{"formula": "pristine surface of amorphous HfO2", "case": "surface Hf atom (bonded to 5 O, and to Cl of the adsorbate; 1.7 Å below the adsorbate-free surface's top heavy atom) beside reacted HCl (split into Cl (on Hf) and H (on O)), surface concentration Γ = 0.84 nm⁻²", "xc": "HSE06 ΔSCF on r2SCAN+rVV10 geometries", "remark": "its lab check passed, but had no case like this; one small patch, and a learned potential made the glass; other products may be lower; less sure for a transition metal in a compound", "core-level Hf 4f7/2 binding-energy shift (relative to the substrate's own line) [eV]": 0.31}